First-principles data

SbAs2 [C2/m] by r²SCAN+rVV10 => calculated band gap 0.00 eV
Rb3TlCe3S8 [R-3m] by r²SCAN+rVV10 => calculated band gap 0.00 eV
Cm5PS4 [R-3m] by DFT-HSE06 => calculated band gap 0.00 eV
Tl2CuNbS4 [Fddd] by DFT-HSE06 => calculated band gap 2.38 eV
KNpF5 [C2/c] by DFT-HSE06 => calculated band gap 4.10 eV
CaPb(CO3)2 [R-3] by DFT-HSE06 => calculated band gap 5.62 eV
Li5TiP3 [C2/c] by DFT-HSE06 => calculated band gap 1.26 eV
Tl2Co(H2P2O7)2·2H2O [P-1] by DFT-HSE06 => calculated band gap 5.05 eV
CaRh3O6 [P2_1/m] by DFT-HSE06 => calculated band gap 1.31 eV
SrGeF6 [R-3] by GW (G0W0@r²SCAN) => calculated band gap 11.55 eV
Ba2YFeO5 [Cmc2_1] by r²SCAN+U => calculated band gap 3.14 eV
PbCdF6 [P-31c] by DFT-HSE06 => calculated band gap 4.30 eV
C14H10Br2HgN4S2 [C2/c] by DFT-HSE06 => calculated band gap 3.78 eV
Ca11Fe2N10 [Cm] by DFT-HSE06 => calculated band gap 1.60 eV
ScNiRuIn [F-43m] by DFT-HSE06 => calculated band gap 0.00 eV
Na3Mn3GeO8 [C2/m] by r²SCAN+U => calculated band gap 1.67 eV